Simulation summary

formula & space group & system & method & remark & highest optical phonon frequency at Γ [cm⁻¹] \\
\hline
MoTe4W & - & isolated sheet & PET-MAD-S 1.6 (machine-learned potential) & without LO-TO splitting & 274 \\
Ba2O6SnTi & Pmm2 & -2% biaxial strain in the (001) plane & GGA-PBE & without LO-TO splitting & 731 \\